crystal & space group & case & method & remark & result \\
\hline
GaAs & - & B-vacancy pair (B_Ga–V_As), total magnetic moment 0 μB for q = +3 and 1 μB for q = +2 & DD-r²SCAN & one charge is never the lowest (negative U) & mass-weighted displacement ΔQ between the charge states (+3/+2) 4.94 amu^½ Å; largest displacement of an atom between the charge states (+3/+2) 0.38 Å \\
reaction Ti(CH3)Cl3(g) + 33/8 SiH2I2(g) → TiSi2(s) + 1/4 SiI3CH3(g) + 15/8 SiI4(g) + 9/4 H2(g) + 3/4 CH4(g) + 3 HCl(g) & - & - & CCSD(T) with measured sublimation enthalpies and rev-vdW-DF2's formation energy of the solid & - & reaction enthalpy at 298 K 0.37 eV \\
monoclinic HfO2 & - & Mg-S pair (Mg_Hf–S_O), minimum-energy configuration at every charge state & DD-r²SCAN & not checked against measurements & lowest principal value of the elastic dipole (positive if it expands the crystal) (charge -2, Fermi level at the valence band top) 1.0 eV; middle principal value of the elastic dipole (positive if it expands the crystal) (charge -2, Fermi level at the valence band top) 15.0 eV; highest principal value of the elastic dipole (positive if it expands the crystal) (charge -2, Fermi level at the valence band top) 20.6 eV \\
single zinc atom supported on bare α-Al2O3(0001) & - & - & transition-state theory on PBEsol with r²SCAN+rVV10's prefactor & the same calculation in r2SCAN+rVV10 missed its lab check on barriers & rate per path of hopping in the easiest direction (25 °C) 2.7e+09 s⁻¹; rate per path of hopping in the easiest direction (100 °C) 1.1e+10 s⁻¹; rate per path of hopping in the easiest direction (250 °C) 5.7e+10 s⁻¹; rate per path of hopping in the easiest direction (400 °C) 1.4e+11 s⁻¹ \\
monoclinic ZrO2 & - & La-Y pair (La_Zr–Y_Zr), charge -1, spin 1/2, about C1 symmetry, nucleus: Zr with 7 O at 2.02 to 2.37 Å, 2.08 Å from the atom with the most spin & hybrid DFT (HSE06) & this charge is never the stable one; the isotropic part is numerically unsure by about 3 MHz; the isotropic part lacks core polarization & isotropic ⁹¹Zr hyperfine coupling a 15.8 MHz \\
gas-phase formation of NbBrCl4 and HCl from NbCl5 and HBr by protonolysis & - & - & transition-state theory with Eckart tunneling on CCSD(T)//ωB97X-D3(BJ) & the same calculation in ωB97M-V missed its lab check on rates; its basis overbinds saddles with such heavy atoms, so the barrier is probably too low & log10 of the rate constant in cm³ molecule⁻¹ s⁻¹ (100 °C, high-pressure limit) -16.1; log10 of the rate constant in cm³ molecule⁻¹ s⁻¹ (200 °C, high-pressure limit) -15.5; log10 of the rate constant in cm³ molecule⁻¹ s⁻¹ (300 °C, high-pressure limit) -15.0; log10 of the rate constant in cm³ molecule⁻¹ s⁻¹ (400 °C, high-pressure limit) -14.6 \\
the aqueous cleavage of the Si-O bond of SiH3-OH by OH⁻ & - & 3 further explicit waters, etchant at 1 mol/L, associative path & ωB97M-V/SMD//B3LYP-D4 & this method missed its lab check; the change with temperature is unreliable & Gibbs energy barrier at 80 °C (largest rise from the reactants or any minimum reached first) 51.4 kJ/mol; log10 of the Eyring rate per bond in s⁻¹ (80 °C, 1 mol/L of etchant) 5.3 \\
zero-bias MIM junction of FE Hf0.5Zr0.5O2(001) (Pca2_1) with Mo(110) on both sides & - & 8 cation planes thick, ordered alloy, bcc Mo strained to fit the film, abrupt single-domain model, polarization counted from cubic fluorite, with W in place of all the outermost cations and 1 O added for each outermost cation at its top interface, polarized away from the top interface & PBEsol on r²SCAN+rVV10 geometries & not checked against measurements; the film became distorted at an interface & shift of the top interface's electron barrier from the stoichiometric interface's 0.77 eV \\
CC(O)CO adsorbed on the Ir (100) facet & - & - & rev-vdW-DF2 & - & shortest bond from adsorbate C to surface Ir 2.06 Å; longest C-C bond length within the adsorbate 1.61 Å; longest C-O bond length within the adsorbate 1.20 Å \\
calcium adatom on a free-standing trigonal-prismatic (2H) WS2 monolayer & - & - & r²SCAN+rVV10 & depends on the cell's size; not checked against measurements & formation energy when neutral (from fcc Ca) 0.89 eV \\
free-standing (001) slab of antipolar orthorhombic (Pbca) ZrO2 with 6 cation layers & - & 10.1 × 5.3 × 5.1 Å indexing cell, bare, 1 Zr replaced by La and 1 H in interstitial sites per 53 Å² cell, dopants in the second cation layer & r²SCAN+rVV10 & not checked against measurements & mean change on doping in the bond vectors of cation layer 1 (counted from the face near the dopants) 0.65 Å; mean change on doping in the bond vectors of cation layer 2 (counted from the face near the dopants) 0.49 Å; mean change on doping in the bond vectors of cation layer 3 (counted from the face near the dopants) 0.10 Å; mean change on doping in the bond vectors of cation layer 4 (counted from the face near the dopants) 0.04 Å; mean change on doping in the bond vectors of cation layer 5 (counted from the face near the dopants) 0.02 Å; mean change on doping in the bond vectors of cation layer 6 (counted from the face near the dopants) 0.01 Å \\
cubic NbN & Fm-3m & shear plane (110), shear direction [1-10], isotropic tension held at 2 GPa, remaining stresses relaxed, with the hydrostatically expanded crystal as the stress and strain reference & DFT (r2SCAN) & in r2SCAN the structure is unstable, or nearly so, even before it's strained & true shear stress (at 21% shear strain) 23.9 GPa \\
ZrCl4 on Si(111) whose top Si atoms each carry one F & - & coverage 0.87 per nm², reacted: split into ZrFCl3 (with F from the surface, on F) and Cl (on Si), 1 Zr-Cl bond opened & ωB97M-V//r²SCAN+rVV10 & not checked against measurements; an idealized termination; other products may be lower & reactive adsorption energy from the gas (negative if exothermic) -0.62 eV \\
the reaction Ru(cymene)(chd)* → Ru(chd)* + cymene* on Ru(10-15) precovered with 5.9 CO per nm² & - & 1.69 nm² cell, chd: 1,3-cyclohexadiene, cymene: p-cymene & rev-vdW-DF2 & this method missed its lab check on clean surfaces' barriers; the barrier may be too high, as the path starts above the reactants' lowest state; any barrier to entering the layer is left out; only an estimate, as no saddle converged & energy of the transition state relative to the gas-phase reactant -2.80 eV \\
hydroxylated α-cristobalite SiO2(101) (single silanols, 4.9 OH/nm²) & - & band of the skeletal bend at CH bonded to two C (the lower in wavenumber of 2 such; one mode per cell) at the reacting site after the step O-H* + SiPh(OMe)3 → O-SiPh(OMe)2* + MeOH, 1.6 nm² per periodic cell & rev-vdW-DF2 & not checked against measurements; the product may have lower forms & infrared intensity (per cell, field normal to the surface) 0.4 km/mol \\
zinc-blende ZnS & F-43m & Sc-on-Zn substitution & r²SCAN with HSE06 band edges + a polaron self-interaction correction & this method missed its lab check on levels & zero phonon line (hole capture at charge 0) 2.63 eV; relaxation energy (hole capture at charge 0) 0.33 eV; mean phonon energy (hole capture at charge 0) 36 meV; lower bound on the Huang Rhys factor (hole capture at charge 0) 9.1; classical barrier to nonradiative capture (hole capture at charge 0) 4.04 eV; emission width at 300 K (hole capture at charge 0) 0.33 eV \\